Simulation summary

formula  space group  case  method  result
spinel ZnGa2O4  Fd-3m  -  BEEF-vdW  hole effective mass (harmonic mean over directions) 1.697 m_e
(101)-oriented Co₂WTi₃ surface  P4/mmm  slab thickness = 11.5 Å  vdW-DF3-opt1  average DOS within approximately ±0.2 eV of the Fermi level 1.107 states/eV per atom
ZrIrPtZn  I-4m2  Nb substituting for Zr, 1 in 8  BEEF-vdW  substitution energy E_sub 1.02 eV
CdPb₃Se₃Te  R3m  neutral Te-on-Se antisite (TeSe) (site 1 of 3), simulation box of 32 atoms  DFT-HSE06  theoretical largest gap near E_F 1.020 eV; theoretical HOMO-LUMO gap 1.020 eV